DFT results

Within hybrid DFT (HSE06), KGaP2O7 (P2_1/c) is found to have a theoretical min. direct gap of 6.81 eV and a theoretical SOC-corrected band gap of 6.69 eV. MgAl2I8 (C2/m) was studied in hybrid DFT (HSE06), where its theoretical min. direct gap equals 3.81 eV, its theoretical SOC-corrected band gap equals 3.47 eV and its theoretical minimum direct band gap with spin-orbit coupling equals 3.56 eV. Within hybrid DFT (HSE06), C13H15NO3 (P-1) is found to have a theoretical min. direct gap of 4.19 eV and a theoretical SOC-corrected band gap of 4.19 eV. RbLa2CuSe3S (Cmcm) was studied in hybrid DFT (HSE06), where its theoretical min. direct gap equals 1.85 eV and its theoretical SOC-corrected band gap equals 1.82 eV. Within hybrid DFT (HSE06), RbSrVF6 (Imma) is found to have a theoretical min. direct gap of 3.87 eV. Within hybrid DFT (HSE06), Tl2InCl3 (Cmcm) is found to have a theoretical min. direct gap of 2.96 eV, a theoretical SOC-corrected band gap of 2.76 eV and a theoretical minimum direct band gap with spin-orbit coupling of 2.76 eV. MgZnSeS (P3m1) was studied in GW (G0W0@r2SCAN), where its theoretical min. direct gap equals 3.64 eV, its Z(VBM) equals 0.79, its Z_CBM equals 0.82, its theoretical SOC-corrected band gap equals 3.53 eV and its theoretical minimum direct band gap with spin-orbit coupling equals 3.53 eV. Rb3Sr2RuO6 (C2/m) was studied in hybrid DFT (HSE06), where its theoretical min. direct gap equals 3.04 eV. NaBiCu2O4 (P4/nmm) was studied in hybrid DFT (HSE06), where its theoretical min. direct gap equals 2.87 eV and its theoretical SOC-corrected band gap equals 2.69 eV. Within hybrid DFT (HSE06), VCoGe (Pnma) is found to have a theoretical min. direct gap of 0.38 eV. Within hybrid DFT (HSE06), ZnAs2O4 (P4_2/mbc) is found to have a theoretical min. direct gap of 4.26 eV and a theoretical SOC-corrected band gap of 4.18 eV. Li3DySb2 (P-3m1) was studied in hybrid DFT (HSE06) (remark: 4f levels left out), where its theoretical min. direct gap equals 1.36 eV. TlPbVO5 (C2/c) was studied in hybrid DFT (HSE06), where its theoretical min. direct gap equals 3.30 eV, its theoretical SOC-corrected band gap equals 3.01 eV and its theoretical minimum direct band gap with spin-orbit coupling equals 3.25 eV. Within hybrid DFT (HSE06), Hf2ON2 (P2_1/m) is found to have a theoretical min. direct gap of 2.83 eV, a theoretical SOC-corrected band gap of 2.26 eV and a theoretical minimum direct band gap with spin-orbit coupling of 2.81 eV. Within hybrid DFT (HSE06), C5H4ClNO2 (P2_1/c) is found to have a theoretical min. direct gap of 3.78 eV and a theoretical SOC-corrected band gap of 3.71 eV. Within hybrid DFT (HSE06), SrCaLaSbO6 (Pc) is found to have a theoretical min. direct gap of 5.90 eV, a theoretical SOC-corrected band gap of 5.72 eV and a theoretical minimum direct band gap with spin-orbit coupling of 5.91 eV. Within r2SCAN+rVV10, K2CuIn3Se6 (C2/c) is found to have a theoretical min. direct gap of 1.11 eV. Within DFT (r2SCAN), Rb2(H6TeO6)(SO4) (P2_1/c) is found to have a theoretical min. direct gap of 4.29 eV and a theoretical SOC-corrected band gap of 4.28 eV. TlCdCrF6 (Imma) was studied in hybrid DFT (HSE06), where its theoretical min. direct gap equals 5.18 eV and its theoretical SOC-corrected band gap equals 5.08 eV. C10H11FINO2 (P-1) was studied in r2SCAN+rVV10, where its theoretical min. direct gap equals 3.04 eV and its theoretical SOC-corrected band gap equals 2.98 eV. C6H5Cl3Se (P-1) was studied in hybrid DFT (HSE06), where its theoretical min. direct gap equals 3.02 eV and its theoretical SOC-corrected band gap equals 3.01 eV. Within hybrid DFT (HSE06), FrLiZnSe2 (I-4m2) is found to have a theoretical min. direct gap of 2.79 eV, a theoretical SOC-corrected band gap of 2.61 eV and a theoretical minimum direct band gap with spin-orbit coupling of 2.61 eV. Na3LaU2S6 (C2/m) was studied in hybrid DFT (HSE06), where its theoretical min. direct gap equals 0.77 eV. Within hybrid DFT (HSE06), V6O7F5 (P1) is found to have a theoretical min. direct gap of 1.68 eV.